When HCOO on the DMBD-covered Ru(0001) surface (1.3 DMBD nm⁻²) (1.59 nm² cell, dmbd: 2,3-dimethylbutadiene) is calculated with rev-vdW-DF2, the shortest interfacial O–Ru bond, adsorbate O to surface Ru is 2.13 angstrom, the longest oxygen-carbon bond length in the adsorbate is 1.27 angstrom and the d_C–H of the adsorbed species is 1.11 angstrom.
We ran LC-ωPBE-D3(BJ)/SMD//B3LYP-D4 with no outer waters and a literature proton hydration energy on the aqueous acid–base equilibrium [Sr(C3H2O4)(H2O)7] ⇌ [Sr(C3H2O4)(OH)(H2O)5]⁻ + H⁺ + H2O (ligand, in any protonation state: malonate) (remark: the same calculation in ωB97M-V/SMD missed its lab check; the method's mean absolute error on like measurements is 4.1 log units) and found that its acid dissociation exponent at 25 °C is 20.2.
When a pair made of silicon incorporated on the boron sublattice and a missing boron atom (Si_B–v_B) in h-BN [P6_3/mmc] (at the measured lattice, charge -1, spin 1/2, about C1 symmetry, nucleus: Si with 4 N at 1.64 to 1.92 Å, part of the defect, 4.01 Å from the atom with the most spin) is calculated with r2SCAN on HSE06 geometries (remark: the isotropic part lacks core polarization), the isotropic hyperfine interaction with the ²⁹Si nucleus is 0.37 MHz and the ²⁹Si anisotropic hyperfine parameter b (with A∥ = a + 2b) is 0.34 MHz.
We ran transition-state theory on RPBE//r2SCAN+rVV10 on the reaction F* + H* → HF(g) (recombinative desorption) at two top atoms that face each other across a trough (Si-F and Ge-H) on otherwise H-saturated Si(110) (slab model with a 1.25 nm² lateral cell) (remark: r2SCAN+rVV10 missed its lab check on barriers; the saddle may be that of another motion) and found that its log10 of the rate constant in s⁻¹ at 400 °C is -5.8, its log10 of the rate constant in s⁻¹ at 600 °C is -1.3, its log10 of the rate constant in s⁻¹ at 800 °C is 1.6 and its log10 of the rate constant in s⁻¹ at 1000 °C is 3.5.
When the aqueous reaction NH2OH + H16Si10 (SMILES [SiH2]1[SiH]2[SiH2][SiH]3[SiH2][SiH]1[SiH2][SiH]([SiH2]2)[SiH2]3) → H17NOSi10 (SMILES NO[Si]12[SiH2][SiH]3[SiH2][SiH]([SiH2][SiH]([SiH2]3)[SiH2]1)[SiH2]2) + H2 (undissociated solutes at 1 mol L⁻¹ in pure water, no explicit solvent molecules) is calculated with PBE0-D3(BJ)/SMD//B3LYP-D4 (remark: checked against only a few measurements), the Gibbs free energy of reaction at 25 °C is -22.1 kJ/mol.
When oxygen incorporated on the selenium sublattice (O_Se) in alpha-Bi2Se3 (Wyckoff 6c, CN = 3 (Bi), d_avg = 2.85 Å) is calculated with DD-RSH-CAM, the nearest-neighbor O-Bi distance (charge state 0) is 2.27 angstrom and the Δr(O) from the lattice site, q = 0 is 0.94 angstrom.
When the band of the antisymmetric Mo-C stretch of C bonded to Mo and O (3 modes per cell) at the reacting site after the step Mo(CO)6 → Mo(CO)5* + CO on β-Si3N4(0001) with 6.0 NH2 and 6.0 NH per nm² (1.5 nm² cell) is calculated with PBEsol (remark: the product may have lower forms), the bond length averaged over the stretching bonds is 2.027 angstrom.
We ran r2SCAN+rVV10 with PBEsol's Born charges and ε∞ on BaTiO3 (perovskite, 8 f.u.) with 1 Bi-for-Ba and 1 Li-for-Ba substitutions (lowest-energy arrangement found, stress-free, space group P4mm, pseudocubic axes with a ≤ b ≤ c, single domain at 0 K, clamped strain) (remark: this method missed its lab check; the cell is polar, so this may be a frozen ferroelectric's response) and found that its dielectric constant along b between fields of ±1 MV/cm is 104, its P(1 MV/cm) − P(0) along b is 9.14 μC/cm² and its volumetric capacitive energy density at 1 MV cm⁻¹ along b is 3.89 J/cm³.
We ran optB88-vdW on rev-vdW-DF2 geometries on an ordered monolayer of the thiol C4H10S (R-SH → RS* + ½ H2, R = butyl) on bare tetragonal W2N(001), of the β-Mo2N type (5.46 molecules per square nanometre, with 1 in the computational cell) (remark: not checked against measurements; noisy by about 0.05 eV) and found that its work function of the bare surface is 4.23 eV.
We ran PBEsol on a random distribution of F on the W sublattice of W [Im-3m] (defect-to-lattice-site ratio 12.0:100) (remark: the lattice partly rebuilt itself on relaxing) and found that its ρ_calc is 17.8 g/cm3 and its volume change relative to the perfect crystal with the same number of lattice sites (uncertainty at least 0.5 percentage points) is -1.4 %.
When copper incorporated on the titanium sublattice (Cu_Ti) in anatase TiO2 [I4_1/amd] (overall spin moment 3 μB when the defect charge is 0, 2 μB when it is -1) is calculated with HISS (remark: the same atoms are lower as another defect; such values missed their lab check), the vertical emission energy for recombination of a conduction band electron with the defect in charge state 0 is 1.95 eV and the E_opt (vertical), electron photoionization to the conduction band from charge -1 is 4.44 eV.
When solid Ba(C14H23)2(thf) (C14H23 has SMILES CC(C)c1cc(C(C)C)c(C(C)C)[cH-]1) (hypothetical C2/c molecular crystal with 2 formula units in the primitive cell, packing taken from the Sr analog) is calculated with r2SCAN-D4//rev-vdW-DF2 (remark: the same calculation in rev-vdW-DF2 missed its lab check on differences between like compounds; melting and decomposition are ignored; this method overstates metal-organics' vapor pressures, on average over tenfold), the log10(p_vap/Pa) at 25 °C is -7.0, the log10(p_vap/Pa) at 200 °C is 3.2, the log10(p_vap/Pa) at 250 °C is 4.8, the log10(p_vap/Pa) at 300 °C is 6.2 and the T_sub(P_vap = 1 Torr) is 445 K.
We ran PBEsol on a cluster of 4 Sb atoms on pristine, unpassivated wurtzite ZnO(10-10) (lowest-energy isomer identified, without surface reaction) (remark: the same calculation in r2SCAN+rVV10 missed its lab check; the flat form isn't level) and found that its energy gain per atom on clustering of isolated adatoms (positive if clustering is favorable) is 1.12 eV, its adatom detachment energy (one atom, final state an isolated adatom) is 1.55 eV, its cluster binding energy per atom with respect to atoms in vacuum (> 0 if bound) is 2.96 eV and its binding energy relative to separate adsorbed clusters of 2 and 2 atoms (positive if bound) is 0.70 eV.
We ran HSE06 on r2SCAN geometries on undissociated screw dislocation with interstitial F at its core, in SiC [F-43m] (Burgers vector 1/2⟨110⟩, line along ⟨110⟩, core structure: glide set, reconstructed with a double period, one defect per 12.3 Å of line) (remark: the same calculation in r2SCAN missed its lab check in Si) and found that its binding energy to the dislocation in charge state +1 (positive = attractive) is 6.11 eV.
We ran r2SCAN+rVV10 on one HF molecule in Si28B6P4O75 model of BPSG with three B and two P for every 14 Si (at one cell's bottleneck, in a ring of 7 Si, 1 B, 3 P and 11 O atoms, centred 2.33 Å from the nearest atom of the undisturbed glass, closest contact H to O 1.65 Å) (remark: not checked against measurements; the glass is a bond-switching model; for the intact gas, which may also react with the glass) and found that its permeation barrier (highest point on the lowest-barrier path through the glass, relative to the free gas) is -0.21 eV, its E_a for diffusion (highest transition state on the easiest route through the glass vs. the most stable site) is 0.69 eV and its ZPE correction to the permeation barrier is 0.08 eV.
We ran optB88-vdW//rev-vdW-DF2 on CH3NCHC(CH2)O* → CH3NCH* + CH2CO* on the Ni/Si-terminated NiSi(010) surface (b < a < c) (remark: not checked against measurements) and found that its reaction energy for separately adsorbed reactants and products is -0.06 eV.